1. SnSi$_{4}$GeC$_{6}$ (Cm, no. 8): SCAN (remark: doubtful: it includes the strain energy of another functional's geometry) E$_{mix}$ (ref. SnSi$_{5}$C$_{6}$ and SnGe$_{5}$C$_{6}$, both Cm) 10.91 meV/atom